Computed values

1. P4_2/nmc HfO2(100) (distorted by relaxation) on P4_2/mnm IrO2(100): r2SCAN+rVV10 (remark: an idealized interface; this method failed its lab check) frozen-ion inverse interfacial capacitance 2.3 m²/F, EOT adder in the frozen-ion approximation 0.8 Å